Simulation summary

crystal; symmetry; system; theory; remark; result; experiment
Cu (copper); -; -; DFT (PBE); -; "mean density of states in a window of roughly ±0.4 eV centred on EF 0.325 states/eV per atom; polarization-averaged intraband plasma energy 9.269 eV; directionally averaged resistivity–mean free path product 6.557 10⁻¹⁶ Ω m²"; plasma energy 8.9 eV
B2 MgSc; Pm-3m, No. 221; magnesium-site lead (Pb_Mg), 1 out of 16; DFT (PBEsol); -; mean density of states in a window of roughly ±0.4 eV centred on EF 1.063 states/eV per atom; -
FeB-type HfSi; Pnma; Ta substituting for Hf, 1 in 16; DFT (PBE); -; mean density of states in a window of roughly ±0.4 eV centred on EF 0.293 states/eV per atom; -
RuCu2Al6; P-3m1; Fe substituting for Ru, 1 in 4; LAK; -; "mean density of states in a window of roughly ±0.4 eV centred on EF 0.364 states/eV per atom; spin polarization around the Fermi energy -4.94 %; net magnetic moment of the simulation cell (spin only) 2.164 μB; highest spin magnetic moment among all atomic sites 2.072 μB"; -
Zr4CN3; Pm-3m; Pb substituting for Zr (next to 2 C and 4 N), 25% Pb; PW91; -; mean density of states in a window of roughly ±0.4 eV centred on EF 0.311 states/eV per atom; -
Zr3C2; R3m, No. 160; carbon-site silicon (Si_C) (site 1 of 2), x_Si = 25%; DFT (PBE); doubtful: the average over energy may be far from the value at the Fermi level itself, and can even change the other way; mean density of states in a window of roughly ±0.4 eV centred on EF 0.615 states/eV per atom; -
C11b NbSi2; I4/mmm; Ge substituting for Si, 1 in 18; DFT (PBE); -; mean density of states in a window of roughly ±0.4 eV centred on EF 0.347 states/eV per atom; -
YSc3B8; P6/mmm, No. 191; boron-site sulfur (S_B) (site 1 of 2), 1 out of 16; LAK; -; mean density of states in a window of roughly ±0.4 eV centred on EF 0.253 states/eV per atom; -